Simulation summary

PBEsol run on Mn3Co6Ga2Sn [P-3m1, trigonal], -3.6% strain applied along the [0001] axis finished: magnetization M = 1.10 Bohr magnetons per atom